First-principles data

Within DFT-r2SCAN, the Vac_Ni^{0} defect in rhombohedral Ni2Zr3S6 in R3 is found to have a ΔM_tot per vacancy of 0.00 μ_B.